Calculated properties

Q: What does r2SCAN+rVV10 give for Sr3InN (C2/m)?
A: The V$_{zz}$(In) is -11.0 ×10²¹ V/m², the EFG asymmetry parameter η at the In site is 0.34, the magnitude of C$_Q$(In) is 206 MHz, the max. NQR freq. (In) is 34.0 MHz, the V$_{zz}$(N) is 1.19 ×10²¹ V/m² and the EFG asymmetry parameter η at the N site is 0.17.

Q: What does DFT-r2SCAN give for ordered Hf$_{0.5}$Zr$_{2.5}$Zn$_2$ (P4/mmm)?
A: The V$_{zz}$(Hf) is 4.16 ×10²¹ V/m², the EFG asymmetry parameter η at the Hf site is 0.00, the magnitude of C$_Q$(Hf) is 339 MHz and the max. NQR freq. (Hf) is 72.7 MHz.

Q: What does r2SCAN+rVV10 give for RbCdAuSe$_2$ (Cmme)?
A: The V$_{zz}$(Rb) is 1.13 ×10²¹ V/m², the EFG asymmetry parameter η at the Rb site is 0.06, the magnitude of C$_Q$(Rb) is 3.66 MHz, the max. NQR freq. (Rb) is 1.83 MHz, the V$_{zz}$(Cd) is 5.74 ×10²¹ V/m² and the EFG asymmetry parameter η at the Cd site is 0.54.

Q: What does r2SCAN+rVV10 give for Ba$_2$MgPd$_4$Bi$_3$ (P$\bar{4}$m2)?
A: The V$_{zz}$(Ba) is -1.34 ×10²¹ V/m², the EFG asymmetry parameter η at the Ba site is 0.60, the magnitude of C$_Q$(Ba) is 7.66 MHz, the max. NQR freq. (Ba) is 4.05 MHz, the V$_{zz}$(Mg) is 1.26 ×10²¹ V/m² and the EFG asymmetry parameter η at the Mg site is 0.00.

Q: What does DFT-r2SCAN give for Nb$_3$VC$_2$As$_2$ (P3m1)?
A: The V$_{zz}$(V) is 0.85 ×10²¹ V/m², the EFG asymmetry parameter η at the V site is 0.00, the magnitude of C$_Q$(V) is 1.07 MHz and the max. NQR freq. (V) is 0.228 MHz.

Q: What does DFT-r2SCAN give for SrCa2LaCu (P4/mmm)?
A: The V$_{zz}$(Cu) is 10.1 ×10²¹ V/m², the EFG asymmetry parameter η at the Cu site is 0.00, the magnitude of C$_Q$(Cu) is 53.7 MHz and the max. NQR freq. (Cu) is 26.9 MHz.

Task: estimate the DFT-r2SCAN result for Sr2Ag4AlSn3 (P-4m2).
Answer: V$_{zz}$(Sr) 2.26 ×10²¹ V/m², EFG asymmetry parameter η at the Sr site 0.48, magnitude of C$_Q$(Sr) 16.6 MHz, max. NQR freq. (Sr) 2.72 MHz, V$_{zz}$(Al) -1.63 ×10²¹ V/m² and EFG asymmetry parameter η at the Al site 0.00

Task: estimate the r2SCAN+rVV10 result for C$_{14}$H$_{14}$F$_3$NO$_2$ (P$\bar{1}$).
Answer: V$_{zz}$(N) -8.30 ×10²¹ V/m², EFG asymmetry parameter η at the N site 0.17, magnitude of C$_Q$(N) 4.10 MHz and max. NQR freq. (N) 3.25 MHz